Simulation summary

| crystal | symmetry | system | functional | remark | result |
|---|---|---|---|---|---|
| cobaltous oxide (CoO) | R-3m, #166 | 300 K | r²SCAN+U | - | lattice thermal conductivity along the a axis 18 W/(m·K); LTC along the b-axis 18 W/(m·K); lattice thermal conductivity along the c axis 26 W/(m·K) |
| CrH16C8O2Br2 | P-1, #2 | - | r²SCAN+rVV10 | without LO-TO splitting | top zone-centre optical mode 3127 cm⁻¹ |
| Ir1 La1 O3 | Pnma, #62 | conduction electrons | r²SCAN with spin–orbit coupling | The undoped crystal's own electrons and holes change the coefficient by 10 μV/K or more up to 10¹⁹ per cm³ at 900 K, and the second set's often at heavier doping and lower temperature too. Those values hang on the gap, and on giving electrons and holes the same relaxation time. r2SCAN usually makes a gap too narrow. HSE06 gives these bands a gap of 2.16 eV | maximum power factor divided by relaxation time at 300 K 19 ×10¹⁰ W/(m K² s); maximum power factor divided by relaxation time at 600 K 51 ×10¹⁰ W/(m K² s); maximum power factor divided by relaxation time at 900 K 76 ×10¹⁰ W/(m K² s) |
| sodium orthoplumbate (Na4PbO4) | P-1, #2 | - | r2SCAN | without LO-TO splitting | top zone-centre optical mode 593 cm⁻¹ |
| Ba3 Ge1 O5 | P-43m, #215 | - | r2SCAN | signs depend on the cell's orientation | purely electronic Pockels coefficient r41 -2.06 pm/V |
| Fe3 Mn1 O5 | Cmcm, #63 | - | r²SCAN+U | - | energy above the convex hull 52 meV/atom; ρ 5.45 g/cm^3 |
| Ruddlesden-Popper Sr2FeO4 | - | - | r2SCAN | - | average volume per atom 13.0 A^3/atom |
| melilite-type Ba2FeGe2O7 | - | 300 K | r²SCAN+U | - | upper cut-off frequency enclosing 50% of the integrated spectral thermal conductivity κ(ω) 39 cm⁻¹; upper cut-off frequency enclosing 90% of the integrated spectral thermal conductivity κ(ω) 266 cm⁻¹ |
| B2 Li2 Na2 O5 | Cmcm, #63 | 300 K | r2SCAN | - | frequency below which phonons contribute 50% of κ_L in 100 nm grains 128 cm⁻¹; frequency below which phonons contribute 90% of κ_L in 100 nm grains 300 cm⁻¹ |
| Hg1 Li1 O4 P1 | P-42_1m, #113 | - | r²SCAN+rVV10 | - | r.m.s. amplitude of thermal vibration of O along the c-axis at T = 298 K 0.110 Å; u_rms,⊥c(O, 298 K) 0.112 Å |
| apatite-type Ba5Os3O15Cl | - | 600 K | r2SCAN | - | median free path of the heat carriers 5.7 nm; thermal-conductivity-weighted median phonon group velocity 1.7 km/s; κ-weighted median phonon relaxation time 3.3 ps |
| Ca3Mg2Cu2As4 | P-3m1 | holes | HSE06 with spin–orbit coupling | - | largest ratio of power factor to scattering time at 300 K with a thermopower of at least 100 μV/K in magnitude 4.2 ×10¹⁰ W/(m K² s) |